According to harmonic transition-state theory on rev-vdW-DF2, SiF2I2(ads) → SiF2I(ads) + I(ads) on Si-terminated Mo5Si3(110) (remark: this method missed its lab check on barriers) has a 200 °C forward rate constant, log10(k/s⁻¹) of 11.2, a 300 °C forward rate constant, log10(k/s⁻¹) of 11.4, a 400 °C forward rate constant, log10(k/s⁻¹) of 11.6, a log10 of the reverse rate coefficient in s⁻¹ per surface site at 300 °C, for unit coverages of the reacting species of -4.9 and a log10 γ at 300 °C, γ = reaction probability per gas-surface collision of -0.9.
According to r2SCAN, Al replacing Hf paired with Sr replacing Hf in baddeleyite-type hafnium(IV) oxide (defect charge of -3) (remark: such values missed their lab check, which had only other elements) has a Hf 4f initial-state CLS (binding-energy scale, perfect-crystal reference) of one atom at a distance of 2.9 Å from the defect centre of -1.00 eV and a Hf 4f initial-state CLS (binding-energy scale, perfect-crystal reference) of one atom at a distance of 3.0 Å from the defect centre of -0.62 eV.
At the HSE06 level, Li replacing Ga paired with Ti replacing Ga in monoclinic gallium sesquioxide (charge +2, spin 3/2, on the Ga site with 4 O at a mean 1.84 Å and the Ga site with 6 O at a mean 2.00 Å, about Cs symmetry, nucleus: Ga with 6 O at 1.93 to 2.06 Å, 4.4 Å from the atom with the most spin, mean of 2 alike) (remark: the ground state is unsure) shows a net spin within the atom's Voronoi cell of -0.006 electrons, a l = 0 projected spin population in the atom's PAW sphere of -0.003 electrons and a p contribution to the site's PAW-sphere spin magnetisation of -0.006 electrons.
At the HSE06 ΔSCF on r2SCAN+rVV10 geometries level, a Si atom (in C3H9Si; bonded to 3 C, and to O of the surface) of reacted SiMe3(NMe2) (split into C3H9Si (on O) and C3H9N (with CH3 from the slab, with no bond to the surface)) on (101) surface of α-cristobalite SiO2 with OCH3 at a coverage of 4.9 nm⁻² (adsorbed at a surface density of 0.61 × 10¹⁴ per cm²) (remark: not checked against measurements; other products may be lower) shows a Si 2p3/2 binding energy shift with respect to Si bound to one N and 3 C in gaseous (dimethylamino)trimethylsilane of -0.32 eV.
At the r2SCAN level, an In atom (bonded to 6 O; 2.93 Å from the defect) at interstitial H (charge -1; as H on metal; nearest metals Zn at 1.6 Å, Zn at 1.7 Å, Zn at 2.7 Å, In at 2.9 Å and Zn at 3.2 Å) in amorphous In-Zn-O with In:Zn = 1:3 (remark: not checked against measurements; a learned potential made the glass; usually not the lowest form at this charge; includes a lasting rearrangement of the glass; without the cell's charged background, about 0.2 eV higher per unit of positive charge; with the core hole its sign may differ) shows an In 1s binding energy shift in the initial-state approximation, relative to the In mean in the pristine film of -0.27 eV and an initial-state indium 1s core-electron binding energy minus that of the same atom without the defect of 0.11 eV.
According to TASK on r2SCAN+rVV10 geometries, a shorted capacitor of tetragonal (P4mm) PbTiO3 (001) on SrO-ended SrRuO3(001) and under Ag(001) (17 cation planes thick, ending in TiO2, cubic perovskite SrRuO3 and fcc Ag strained to fit the film, abrupt single-domain model, polarized away from the top interface, reached by spontaneous reversal from the opposite polarity) (remark: not checked against measurements; the top electrode is strained by up to 5.0%; sensitive to the k-mesh; carriers spilled into the film in r2SCAN+rVV10, so barriers and fields reflect a pinned band edge, not the interface) has an out-of-plane E-field in the film (negative if depolarizing) of -4.2 MV/cm.
At the PBEsol on r2SCAN+rVV10 geometries level, a freestanding (101)-oriented tetragonal ZrO2 (P42/nmc) thin film with a thickness of 6 cation layers (indexed to lattice parameters 3.6, 3.6 and 5.2 Å, clean slab, each 45 Å² surface cell containing 1 O vacancy and 1 Zn on second-cation-layer Zr sites) (remark: not checked against measurements) shows a doping energy with wurtzite ZnO as Zn reservoir and monoclinic ZrO2 as product phase of 0.588 eV per Zn and a doping-induced change in the vacuum level difference (dopant-side surface minus opposite surface) of -0.79 eV.
According to G0W0@ωB97X-D3(BJ)//ωB97X-D3(BJ), gaseous Sn(CH2SiMe3)Cl3 (name: trichloro(trimethylsilylmethyl)tin) (remark: not checked against measurements) has an ionisation energy of occupied level 8, counted from the highest, degenerate levels grouped of 14.3 eV, an ionisation energy of occupied level 9, counted from the highest, degenerate levels grouped of 14.7 eV, an ionisation energy of occupied level 10, counted from the highest, degenerate levels grouped of 15.0 eV, an ionisation energy of occupied level 11, counted from the highest, degenerate levels grouped of 15.3 eV, an ionisation energy of occupied level 12, counted from the highest, degenerate levels grouped of 16.1 eV and an ionisation energy of occupied level 13, counted from the highest, degenerate levels grouped of 16.7 eV.
According to r2SCAN with HSE06 band edges, Mn replacing In in ordered In0.25Al0.75P [P-43m, #215] (ordered alloy, elemental reference states for all atomic chemical potentials) (remark: not checked against measurements) has a ΔH_f (E_F = E_VBM + E_g/2) of 0.33 eV and a lowest-formation-energy charge state at midgap of -1 e.
At the PBEsol on HSE06 geometries level, Pt at a substitutional site paired with Sn at a substitutional site in elemental silicon (Si) (charge -1, spin 1/2, about C1 symmetry, nucleus: Si with 4 Si at 2.36 to 2.37 Å, 3.83 Å from the atom with the most spin, mean of 2 alike) (remark: not a gapped ground state in this method; sensitive to the k-mesh; rough, as it's sensitive to the k-mesh; the isotropic part lacks core polarization) shows a ²⁹Si a_iso of -18.3 MHz and an anisotropic HF interaction constant b for ²⁹Si (defined by A∥ = a + 2b) of -1.37 MHz.
At the PBEsol on r2SCAN+rVV10 geometries level, a freestanding (101)-oriented tetragonal ZrO2 (P42/nmc) thin film with a thickness of 6 cation layers (indexed on a 3.6 × 3.6 × 5.2 Å cell, with 2 H2O taken up on each face, doped with 1 Ge for Zr per 45 Å² cell, dopants in the second cation layer) (remark: the same calculation in r2SCAN+rVV10 missed its lab check) shows a ΔE_seg(Ge) relative to the middle of the film, < 0 if favorable of -0.480 eV per Ge.
According to ωB97X-D3(BJ), gaseous Se(OiPr)2 (name: diisopropoxoselenium) has an E_ZPE of 5.399 eV.
According to r2SCAN, an O atom (bonded to 2 In and 2 Zn; 2.93 Å from the defect) at interstitial H (charge -1; as a hydroxyl; nearest metals In at 2.6 Å, Zn at 2.6 Å, Zn at 2.6 Å, In at 2.7 Å and In at 2.8 Å) in amorphous oxide with a metal composition of In:Ga:Zn = 2:1:2 (remark: such values missed their lab check; a learned potential made the glass; it may ionize in a larger cell; metals trap two of the electrons, and in HSE06 such forms are almost never as stable as charge +1) has an electric quadrupole coupling constant C_Q of the O-17 nucleus of 2.02 MHz and a η_Q of 0.60.
At the r2SCAN level, non-defect Si-O bond near the interface of a-SiO2 covered by a-HfO2 (1.3 Å into the amorphous SiO2 from interface 1, total charge 0, reaction: among the atoms of Si-O + NH3, a step that breaks Hf-O, Hf-O, Si-O, Si-N and N-H and forms Si-N and O-H) (remark: one path at one site in one model; a more direct path may be much lower; may include a change elsewhere in the stack; not checked against measurements) shows an E_TS − E(site⁰) − E(NH3, gas) of 1.67 eV.
According to rev-vdW-DF2, interstitial fluorine just below the molybdenum (111) surface (F coverage of 1.9 atoms/nm², most favorable site 2.15 to 4.3 Å beneath the surface) (remark: this method missed its lab check on pure metals) has a solution energy E_sol of F relative to HF(g) − ½ H2(g) (E_sol < 0 exothermic) of 3.78 eV and an energy relative to adsorbed F of 5.32 eV.
At the HSE06 on r2SCAN+rVV10 geometries level, rock salt GaN with Fe on 4.17% of the cation sites (stress-free, one quasi-random Ga46Fe2N48 cell) (remark: not checked against measurements) shows a valence-band-edge shift from the wurtzite phase, referenced to the anions of 0.25 eV and a shift of the conduction band minimum from its wurtzite-phase value, referenced to the anions of -1.12 eV.
According to PBEsol on HSE06 geometries, Si replacing B paired with a vacant N site in h-boron nitride (at the measured lattice, charge -1, spin 1/2, about C2 symmetry, nucleus: B with 2 N at 1.43 to 1.48 Å and 1 Si at 1.96 Å, 1.96 Å from the atom with the most spin, mean of 2 alike) has an a_iso(¹¹B) of 43.3 MHz, a dipolar hyperfine coupling T of ¹¹B (A∥ = a_iso + 2T) of 12.3 MHz, a boron-11 quadrupole coupling constant (QCC) of 3.40 MHz and a net spin within the atom's Voronoi cell of 0.171 electrons.
At the r2SCAN+rVV10//rev-vdW-DF2 level, the reaction Al(C2H5)3I* → Al(C2H5)3* + I* on Al/Cu-terminated η2-CuAl(001) (axes b < c < a) (remark: the same calculation in rev-vdW-DF2 missed its lab check; only an estimate, as no saddle converged) shows an energy barrier for the surface reaction from the adsorbed initial state of 0.69 eV.
According to r2SCAN, an O atom (bonded to 3 Ga at 1.82 to 2.03 Å) in amorphous Ga-Zn oxide (Ga:Zn = 2:1) (defect-free, quenched sample 3) (remark: such values missed their lab check; a learned potential made the glass; the sign means little, as η is near 1) has an electric quadrupole coupling constant C_Q of the O-17 nucleus of 3.75 MHz and a η_Q of 0.96.
At the r2SCAN level, As-doped GaN (P63mc, 2.78% of N sites substituted, 1.2×10²¹ cm⁻³) (periodic charge-neutral doping, pristine r2SCAN lattice constants, SOC not included) (remark: not checked against measurements) shows a free-carrier-to-dopant ratio n_free/N_dop (carriers in host bands) of 0.00.
According to binary-encounter-Bethe (BEB) theory on G0W0 levels//ωB97X-D3(BJ), gaseous InH2(OMe) (name: dihydrido(methoxo)indium) (remark: not checked against measurements) has a total EI cross section (70 eV) of 10.2 Å², a total EI cross section (100 eV) of 10.1 Å², a total EI cross section (200 eV) of 8.33 Å², a total EI cross section (500 eV) of 5.12 Å² and a total EI cross section (1000 eV) of 3.18 Å².
According to optB88-vdW//rev-vdW-DF2, the reaction Al(N(CH3)2)(dmap)* → Al(N(CH3)2)* + dmap* on Al/Cu-terminated θ-CuAl2(101) (dmap: 1-dimethylamino-2-propoxide) (remark: this method puts whole depositions too far uphill) has a reaction energy E_rxn, non-interacting separate adsorbates of 0.46 eV.
According to r2SCAN, N_O near the a-Al2O3/a-InGaZn4O7 interface (6.4 Å into the amorphous InGaZn4O7 from interface 1, at a site bonded to 1 Ga + 1 In + 2 Zn, Fermi level at the VBM of amorphous InGaZn4O7, against N2 molecules and O2 molecules) (remark: one site in one model; a nearby site is lower; a lower state of another sort isn't counted; includes a wider rearrangement of the stack; not converged with the cell's size; not checked against measurements) has a defect formation energy in charge state +5 of 2.18 eV.
According to ωB97M-V/SMD//B3LYP-D4, Si-H bond cleavage in Si(SiH3)3-H (Si cluster model) by aqueous HF (1 further explicit water, etchant at 1 mol/L, direct path with no adduct) (remark: this method missed its lab check; the change with temperature is unreliable) has a Gibbs free energy barrier at 80 °C (largest rise from the reactants or any preceding minimum) of 161.3 kJ mol⁻¹ and a per-bond log10 TST rate (rate in s⁻¹) for 1 M etchant at T = 80 °C of -11.0.
According to r2SCAN+rVV10, a C atom (bonded to 3 H and In; one of 3 alike) of intact adsorbed InMe3 on hydroxylated anatase TiO2(001), with 4.7 terminal OH per nm² (coverage 0.78 per nm²) (remark: the real surface's full reconstruction is left out) has a smallest bonded C–H distance of 1.09 angstrom, a maximum bond distance r_max(C–H) of 1.10 angstrom, a C–In bond length of 2.19 angstrom and a height h above the top non-H atom of the adsorbate-free slab of 2.7 angstrom.
At the r2SCAN ΔSCF on HSE06 geometries level, an O atom (bonded to 1 Si at 1.65 Å and 2 Ga at 1.91 to 2.19 Å; 4.8 Å from the defect's centre; 0.8 Å into the amorphous SiO2 from the interface) at an N vacancy (charge +3; 3.4 Å into the GaN from the interface) in a stack of SiO2-covered GaN(1-100) (remark: atoms' shifts narrowly missed their lab check; one small model of the interface; not converged with the cell's size) shows an oxygen 1s binding energy minus its average over the interior of the amorphous SiO2 lacking the defect of 0.62 eV.
At the r2SCAN level, the (100) surface of Si2N2O [Cmc21] (sinoite structure, axes c < b < a, 17.8 Å slab, a cut that shares one atomic plane's atoms between the two sides, with O outermost on both sides, reconstructed in a cell of 7.33 × 7.33 Å at 97°, on one of the slab's two faces, for the O atom 0.10 Å below the outermost atom) (remark: may depend on the slab's thickness; the clean faces are a reconstruction, which may need heat to form; the slab may have begun to change phase, so it may depend on the thickness) shows a Bader charge of -1.60 e and a minimum O-Si distance of 1.688 angstrom.
At the r2SCAN+rVV10 level, a parallel bilayer of CdI2-type PbCl2 sliding from AbC AbC to AbC BcA stacking (site letters run upward through the stack, cations lowercase and anions uppercase) shows a lattice constant set equal to that of the freestanding monolayer of 4.302 angstrom.
At the rev-vdW-DF2 level, an ordered monolayer of the thiol C11H22S (R-SH → RS* + H*, R = undec-10-enyl, H* on a surface anion) on bare wurtzite ZnO(10-10) (3.98 molecules per nm², 2 per cell) (remark: this kind of calculation missed its lab check) shows a d_SAM (top uncoated-surface atom to top adsorbate atom, excl. H) of 11.8 angstrom.
At the HISS level, a near-interface Si dangling bond backbonded to 2 Si + 1 O, SiO2 on Si(001), model 3 (0.7 Å into the Si from interface 2, total charge 0, reaction: Si• + H2O → Si-OH + H) (remark: one path at one site in one model; the bonds that change differ from those named; the released atom ends up bonded, not free; only one step of a longer route, starting from an intermediate; not checked against measurements) shows a reverse reaction barrier of 1.03 eV.
At the HSE06 on r2SCAN geometries level, an In atom (bonded to 5 O; 2.94 Å from the defect) at an O vacancy (charge 0; the missing O was bonded to 2 In and 2 Zn; nearest metals Zn at 1.7 Å, In at 1.9 Å, In at 2.3 Å, Zn at 2.3 Å and Zn at 2.9 Å) in amorphous In-Zn-O with In:Zn = 1:5 (remark: such values missed their lab check, which had only other elements; a learned potential made the glass; it may ionize in a larger cell) shows a C_Q(¹¹⁵In) of 306 MHz.
According to r2SCAN + T-matrix and Boltzmann transport, Mn replacing In in cubic diindium trioxide (In site of C2 symmetry, q = +2, 2 unpaired e⁻, no free-carrier scattering, n_d = 1×10²⁰ cm⁻³) (remark: this method missed its lab check on dopants that give free carriers; the defect's scattering is probably a little low; leaves out scattering by the defect's spin or reorientation; sensitive to a small gap between the defect's levels) has a LTC at 300 K with a 20 nm boundary MFP of 3.37 W/mK, a LTC at 300 K with a 100 nm boundary MFP of 5.50 W/mK and a LTC at 300 K with a 1000 nm boundary MFP of 9.30 W/mK.